Simulation summary

Within B3LYP-D4/C-PCM, the second transition state in the aqueous cleavage of the Ge-N bond of GeF3-NH2 (a cluster model of the oxidised surface of a nitride of Ge) by acid hydrolysis with H3O⁺ (3 further explicit waters, etchant at 1 mol/L, associative path; at this point: H transfer) is found to have a Ge-N distance (bond to the leaving group) of 1.863 Å and a magnitude of the imaginary frequency of 807 cm-1.